Computed values

Rb3VSe4 in Pnma | r²SCAN+rVV10 | ρ_calc 3.90 g cm⁻³ | energy above the convex hull of competing phases -67 meV/atom | cohesive energy (E_coh) 3.54 eV/atom
Al4Cu4IPSe6 in #216 | r²SCAN+rVV10 | theoretical band gap 1.06 eV
AlMg2N3Sr in #58 | DFT-r2SCAN | ΔHf -1.07 eV/atom
Fe2O3 in Pbca, ion: O, by: vacancy, directions: 1 | r²SCAN+U (on a learned potential's structures, which DFT didn't relax again where its forces were small, with any size correction from that potential's own relaxations) (remark: here with no correction for the supercell's size) | Em(V_O) along the lowest-barrier path 0.65 eV
Si15C17 in Pm | DFT-r2SCAN | ρ_calc 3.24 g cm⁻³ | energy above the convex hull of competing phases 100 meV/atom | cohesive energy (E_coh) 6.41 eV/atom
CsSn2Nb3O10 in Pmc21 | DFT-r2SCAN | ΔHf -2.44 eV/atom
Ga4In2S9 in #36 | r²SCAN+rVV10 | compression modulus 41 GPa
AsCa4LaTe4(110) slab in #87 | r²SCAN+rVV10 | γ_surf 0.59 J m-2
GaNi2Si in #225 | DFT-r2SCAN | net magnetic moment μ 0.00 μB per atom
chalcopyrite As2MgSi | a search for surface states (r²SCAN) (remark: may differ on a face or cut of like energy) | theoretical extent of unoccupied surface states into the band gap 0.44 eV | theoretical in-gap extent of occupied surface states above the bulk VBM 0.00 eV | theoretical total extent of surface states into the band gap 0.44 eV
Co4Ga5Li2Na in #129 | r²SCAN+rVV10 | ρ_calc 5.59 g cm⁻³ | energy above the convex hull of competing phases 62 meV/atom | cohesive energy (E_coh) 3.46 eV/atom | DOS at EF 0.36 per eV per atom
Ge13Li3Mg22Zr in #146 | DFT-r2SCAN | compression modulus 54 GPa
Cl2Sn in #164 | HSE06+D3 | net magnetic moment μ 0.00 μB per atom
Dy5Ir2Lu3Mg2 in #216 | DFT-r2SCAN | shear modulus of elasticity 25 GPa | modulus of elasticity 65 GPa
Ba3O9Ta2V(01-12) slab in #164, slab: large | the study of adsorption in HSE06+D4 (starting from r²SCAN's structures) | ΔE_ads(CO) at the HSE06-D4 level -1.08 eV
CaCu2O4 in #68 | DFT-r2SCAN | cell volume per atom 12.6 Å3/atom
Mg3Se6Si2 in #163 | r²SCAN+rVV10 | shear modulus of elasticity 30 GPa | modulus of elasticity 75 GPa
Ra7Ba25O32 in Pm-3m | DFT (LDA) | net magnetic moment μ 0.00 μB per atom
PdBi2 in Pnnm, (101) surface | DFT-r2SCAN | γ_surf 0.47 J m-2
CuInMo3O8 in #186 | DFT-HSE06 | theoretical band gap 1.82 eV
Li2NiZnSb2 in I-42d | DFT-r2SCAN | shear modulus of elasticity 31 GPa | modulus of elasticity 80 GPa
AlCu4Pt4 in #139 | DFT-r2SCAN | net magnetic moment μ 0.00 μB per atom
Tl2GeO3 in P-1, (100) surface | DFT-r2SCAN | ionisation energy 5.19 eV
BrHoO4W(010) slab in #2 | DFT-r2SCAN | γ_surf 0.45 J m-2